isolated system of one neutral arsenic atom and one neutral mercury atom, lowest electronic state found, relative to the separate atoms by scalar-relativistic LDA (remark: not checked against measurements) => potential energy of interaction with the atoms 0.8 Å apart 566.9 eV, potential energy of interaction with the atoms 0.9 Å apart 349.7 eV, potential energy of interaction with the atoms 1 Å apart 217.7 eV, potential energy of interaction with the atoms 1.1 Å apart 135.6 eV, potential energy of interaction with the atoms 1.2 Å apart 85.18 eV, potential energy of interaction with the atoms 1.3 Å apart 53.87 eV
isolated system of one neutral nitrogen atom and one neutral rhenium atom, lowest electronic state found, relative to the separate atoms by scalar-relativistic LDA (remark: not checked against measurements) => potential energy of interaction with the atoms 0.5 Å apart 776.8 eV, potential energy of interaction with the atoms 0.6 Å apart 424.9 eV, potential energy of interaction with the atoms 0.7 Å apart 236.4 eV
an isolated pair of neutral Be and Ne atoms, lowest electronic state found, relative to the separate atoms by scalar-relativistic PBE0 (remark: not checked against measurements) => potential energy of interaction with the atoms 2 Å apart 0.580 eV, potential energy of interaction with the atoms 2.2 Å apart 0.364 eV, potential energy of interaction with the atoms 2.4 Å apart 0.218 eV, potential energy of interaction with the atoms 2.6 Å apart 0.123 eV, potential energy of interaction with the atoms 2.8 Å apart 0.065 eV, potential energy of interaction with the atoms 3 Å apart 0.032 eV
isolated system of one neutral lanthanum atom and one neutral osmium atom, lowest electronic state found, relative to the separate atoms by scalar-relativistic MP2 (remark: not checked against measurements; lacks spin-orbit coupling, which matters here) => potential energy of interaction with the atoms 1.1 Å apart 192.4 eV, potential energy of interaction with the atoms 1.2 Å apart 116.7 eV, potential energy of interaction with the atoms 1.3 Å apart 69.52 eV, potential energy of interaction with the atoms 1.4 Å apart 39.78 eV